{"formula": "ReGa₂N₃", "sg": "P6₃/mmc", "xc": "r²SCAN", "energy of formation [eV/atom]": -0.1}
{"formula": "KFe₂Ti₄O₁₂H", "sg": "C2/m", "xc": "r2SCAN+U", "energy of formation [eV/atom]": -2.6}
{"formula": "WVCsO₆", "sg": "Ima2", "xc": "HSE", "energy of formation [eV/atom]": -2.3}
{"formula": "Ta3B", "sg": "P4/mbm", "xc": "r²SCAN", "energy of formation [eV/atom]": -0.4}
{"formula": "CaSrGe", "sg": "Pnma", "xc": "r²SCAN", "energy of formation [eV/atom]": -0.7}
{"formula": "Pd₃Co₃C", "sg": "P31m", "xc": "r²SCAN", "energy of formation [eV/atom]": 0.3}
{"formula": "FeNi₂Se₃", "sg": "Pmmn", "xc": "r2SCAN+rVV10", "energy of formation [eV/atom]": -0.3}
{"formula": "W₉C", "sg": "Amm2", "xc": "r²SCAN", "energy of formation [eV/atom]": 0.1}
{"formula": "Lu4O5", "sg": "P-1", "xc": "r²SCAN", "energy of formation [eV/atom]": -3.5}
{"formula": "Fe₂Mg₅O₈", "sg": "P3̄m1", "xc": "HSE", "energy of formation [eV/atom]": -2.4}
{"formula": "ordered Sn₀.₂₅Si₀.₇₅", "sg": "R3̄m", "xc": "r²SCAN", "energy of formation [eV/atom]": 0.1}
{"formula": "SnOF₂", "sg": "Immm", "xc": "HSE", "energy of formation [eV/atom]": -2.1}
{"formula": "TaAl₂KO₆", "sg": "Pna2₁", "case": "NM calculation", "xc": "r²SCAN", "energy of formation [eV/atom]": -3.0}
{"formula": "BeRbSb", "sg": "Pnma", "xc": "r²SCAN", "energy of formation [eV/atom]": -0.4}
{"formula": "Nb₃C", "sg": "I4/mmm", "xc": "r²SCAN", "energy of formation [eV/atom]": -0.2}
{"formula": "CuAsF₅", "sg": "Cc", "xc": "r2SCAN+rVV10", "energy of formation [eV/atom]": -2.0}